Calculated properties

[r²SCAN+rVV10] K3Pr2ErTe6 (space group C2/m): valence-band separation E_v1 − E_v2 = 0.00 eV
[r2SCAN meta-GGA] Pb5V3O12F (space group P63/m): valence-band separation E_v1 − E_v2 = 0.00 eV
[r2SCAN meta-GGA] K2CdSi (space group Cmcm): valence-band separation E_v1 − E_v2 = 0.73 eV
[r2SCAN meta-GGA] Cs2GaP3O10 (space group P21/c): valence-band separation E_v1 − E_v2 = 0.00 eV
[r²SCAN+rVV10] C16H11FO4 (space group P-1): valence-band separation E_v1 − E_v2 = 0.02 eV
[r2SCAN meta-GGA] CeOsP2 (space group R-3m): valence-band separation E_v1 − E_v2 = 0.32 eV
[r2SCAN meta-GGA] argyrodite Ag7PS6: valence-band separation E_v1 − E_v2 = 0.00 eV
[r²SCAN+rVV10] CsSnI3 (space group Pnma): valence-band separation E_v1 − E_v2 = 0.69 eV
[r2SCAN meta-GGA] K2CN2 (space group C2/m): valence-band separation E_v1 − E_v2 = 0.07 eV
[r2SCAN meta-GGA] Cs2RbHg2F7 (space group I4/mmm): valence-band separation E_v1 − E_v2 = 0.00 eV
[r2SCAN meta-GGA] Be4H7Cl (space group Pmn21): valence-band separation E_v1 − E_v2 = 0.00 eV
[r2SCAN meta-GGA] Na2LiScCl6 (space group R3): valence-band separation E_v1 − E_v2 = 0.01 eV
[r²SCAN+rVV10] CsAuI2Br (space group I4/mmm): valence-band separation E_v1 − E_v2 = 0.47 eV
[r2SCAN meta-GGA] Mg6SnO8 (space group Fm-3m): valence-band separation E_v1 − E_v2 = 0.00 eV
[r²SCAN+rVV10] Rb4I3Cl (space group Cmmm): valence-band separation E_v1 − E_v2 = 0.03 eV
[r2SCAN meta-GGA] Na2Cd2TeO6 (space group C2/m): valence-band separation E_v1 − E_v2 = 0.20 eV
[r2SCAN meta-GGA] LiTi2(PO4)3 (space group R-3c): valence-band separation E_v1 − E_v2 = 0.02 eV
[r²SCAN+rVV10] Rb2Pd3Se4 (space group Fddd): valence-band separation E_v1 − E_v2 = 0.00 eV
[r2SCAN meta-GGA] perovskite-type RbNbO3 (space group Amm2): valence-band separation E_v1 − E_v2 = 0.04 eV
[r2SCAN meta-GGA] ErHP4O12 (space group P21/c): valence-band separation E_v1 − E_v2 = 0.00 eV
[r²SCAN+rVV10] C8H13Cl2N5O4Zn (space group P-1): valence-band separation E_v1 − E_v2 = 0.03 eV
[r2SCAN meta-GGA] Cs2NaNdF6 (space group Fm-3m): valence-band separation E_v1 − E_v2 = 0.00 eV
[r²SCAN+rVV10] Rh(NH3)3Cl3 (space group P21/m): valence-band separation E_v1 − E_v2 = 0.00 eV
[r2SCAN meta-GGA] NaPrS2 (space group R-3m): valence-band separation E_v1 − E_v2 = 0.00 eV